Hf2As3S (space group P4mm)
functional: DFT (r2SCAN)
D_calc: 9.185 g/cm3
mean NN distance: 2.727 angstrom
lattice parameter a: 3.751 angstrom
cell length c: 7.888 angstrom
mean Hf-site bond distance (CN = 9): 2.809 angstrom

Au2MgZn (space group P4/mmm)
functional: DFT (r2SCAN)
D_calc: 12.16 g/cm3
mean NN distance: 2.758 angstrom
lattice parameter a: 3.218 angstrom
cell length c: 6.376 angstrom
mean Mg-site bond distance (CN = 12): 2.949 angstrom

PtSn₈Zn₃ (space group Pm3̄m, No. 221)
functional: DFT (r2SCAN)
D_calc: 7.640 g/cm3
mean NN distance: 2.843 angstrom
lattice parameter a: 6.630 angstrom
mean Pt-site bond distance (CN = 8): 2.830 angstrom

C₂GaHf₄P (space group P6̄m2, No. 187)
functional: DFT (r2SCAN)
D_calc: 11.09 g/cm3
mean NN distance: 2.417 angstrom
lattice parameter a: 3.354 angstrom
cell length c: 12.90 angstrom
mean Ga-site bond distance (CN = 12): 3.137 angstrom